First-principles data

- LiAuCl2 (R-3m), gap: HSE06, wavelength: 589, thickness: 500: an independent-particle absorption spectrum with spin-orbit coupling (PBE, with HSE06's shift) Abbe number with SOC 23.2